* La$_{2}$CuFeO$_{6}$ in R$\bar{3}$, #148: r2SCAN+U average volume of lanthanum atoms by Bader partitioning 17.4 Å3, average volume of copper atoms by Bader partitioning 7.5 Å3, average volume of iron atoms by Bader partitioning 6.9 Å3, average volume of oxygen atoms by Bader partitioning 11.5 Å3